{"compound": "amorphous SiO2 with 4.1 OH per nm²", "system": "reaction O-H* + Ru(dmpd)2 → O-Ru(dmpd)* + Hdmpd (Ru(dmpd)2 = bis(2,4-dimethylpentadienyl)ruthenium) at a full inhibitor layer of acetic acid (bound by AcOH + OH* → C2H3O2* + H2O; 3.4 per nm²), less one molecule per cell,, 1.45 nm² cell", "method": "HSE06-D3(BJ)//r²SCAN+rVV10", "remark": "not checked against measurements; a lower path may exist; a spectator ligand has slipped on or left its metal; an unconfirmed saddle; one patch of a glass that a learned potential made; the slab has a lower form", "apparent activation energy relative to the separated reactants [eV]": 1.37, "ETS − EIS, with the adsorbed state as initial state (IS) [eV]": 2.23, "ΔETS = ETS(with inhibitor) − ETS(without inhibitor), best site on each surface [eV]": 1.19}
{"compound": "amorphous Si3N4 with 4.3 NH2 and 4.3 NH per nm², carrying the product of Mo(C6H6)2 → Mo(C6H6)* + C6H6", "system": "reaction Mo(C6H6)* + H2 → Mo(H2)* + C6H6 (with the co-reactant's H-H bond parted), in-plane cell area 1.16 nm²", "method": "rev-vdW-DF2//r²SCAN+rVV10", "remark": "not checked against measurements; a higher saddle may lie on the way; a lower path may exist; a structure isn't fully relaxed; its edge-sharing tetrahedra may be unusually reactive; its electronic state is in doubt; one patch of a glass that a learned potential made; the precursor's own reaction is doubtful; the products lie above the transition state; the saddle may be that of another motion; the slab has a lower form", "apparent activation energy relative to the separated reactants [eV]": 1.90}